Computed values

1. Hf2Se4I3Br in P1: BEEF-vdW hole mass (harmonic mean over directions) 2.370 m_e, energy of mixing from HfSe2I2 and HfSe2Br2 in the C2/m structure 4.487 meV/atom
2. trigonal Na₂CdS₂ in P3m1, No. 156: SOGGA hole mass (harmonic mean over directions) 0.419 m_e
3. monoclinic TaNbW₂C₂ in Pm, No. 6: r2SCAN+rVV10 density of states within about 0.2 eV of the Fermi level 0.378 states/eV per atom
4. monoclinic InGaSe₂Te in Cm, No. 8, (001) biaxial strain, ε = -0.75%: rVV10 energy relative to the unstrained cell 0.929 meV/atom, mean in-plane stress, positive in tension -0.697 GPa
5. orthorhombic GeSiO₄ in Cmmm, No. 65: PBEsol on HSE06 bands + SOC electron mobility at 300 K (mean over directions) 350.5 cm²/(V s), electron mobility at 300 K (in the strained plane, on average) 312.4 cm²/(V s), electron mobility at 300 K (normal to the strained plane) 426.7 cm²/(V s)
6. BaCaNb2B8 in Immm: HSEsol volume 11 Å³/atom
7. trigonal In₅AlN₃P₃ in P3m1, No. 156: HSE12s elastic Debye temperature 356.6 K
8. triclinic K₂Sn₂TeSe₅ in P1, No. 1: GGA-PBEsol (remark: doubtful: it relaxed to a cell whose proportions differ from the given one's by over 8%) static permittivity 15
9. rhombohedral Al₂PSb in R3m, No. 160: SOGGA11-X calculated band gap 2.7 eV
10. 15R-ZnS in R3m, +3% biaxial strain in the (0001) plane: GGA-PBEsol energy relative to the unstrained cell 16.18 meV/atom, mean in-plane stress, positive in tension 4.315 GPa
11. BaGaAlSe4 in P4/nbm: PET-OMat-S (machine-learned potential) bulk modulus 26 GPa
12. In7Sn2 in P-31m: GGA-PBEsol energy of formation 0.0 eV/atom
13. cubic TiGe in P2₁3, No. 198: r²SCAN lowest optical phonon at the zone centre (negative if imaginary) 53.84 cm⁻¹
14. orthorhombic Ba₃SrO₈ in Immm, No. 71: HSE (remark: doubtful: it includes the strain energy of another functional's geometry) energy of mixing from BaO2 and SrO2 in the I4/mmm structure 11.78 meV/atom
15. cubic NaLiO in F4̄3m, No. 216: r²SCAN volume 11 Å³/atom
16. tetragonal SrCa₂Si in P4/mmm, No. 123: DFT-LDA mean Fermi velocity 3.487 10⁵ m/s